Compound & Case & Method & Remark & Result \\
\hline
La on Hf's site in a stack of monoclinic HfO$_2$(010) between Mo(110) electrodes & 8.0 Å from the electrode's outer plane at interface 1, in the monoclinic HfO2, at a site bonded to 7 O, 9.4×10¹³ per cm² & LAK & one site in one model & charge state at the electrode's Fermi level -1 e; number of Bader electrons that the electrode gains from the defect -0.26; Bader charge of the La atom 2.17 e \\
TiN(001)/m-HfO$_2$(010)/TiN(001) stack with 3.7 excess O nm⁻² and an interstitial O & 6.9 Å from the electrode's outer plane at interface 1, in the monoclinic HfO2, 9.4×10¹³ per cm² & LAK & one site in one model; the defect moves or rebonds away from this site & charge state at the electrode's Fermi level -2 e; number of Bader electrons that the electrode gains from the defect -0.85; Bader charge of the O atom -1.34 e \\
N_O in the Ru(0001)/a-HfO$_2$/Ru(0001) stack & 4.9 Å from the electrode's outer plane at interface 1, in the amorphous HfO2, at a site bonded to 3 Hf, 10.5×10¹³ per cm² & HSE06 & one site in one model; run without spin & charge state at the electrode's Fermi level -1 e; number of Bader electrons that the electrode gains from the defect -0.40; length of the N atom's shortest bond, to Hf 1.990 Å; Bader charge of the N atom -1.73 e \\
Ti on Hf's site in a stack of amorphous HfO2 and amorphous SiO2 between TiN(001) electrodes with 1.7 more O per nm² & 11.4 Å from the electrode's outer plane at interface 1 (with the amorphous HfO2) and 0.8 Å from the boundary between the oxides, in the amorphous HfO2, at a site bonded to 6 O, 8.6×10¹³ per cm² & HSE06 & one site in one model; the charge is unsure & charge state at the electrode's Fermi level -1 e \\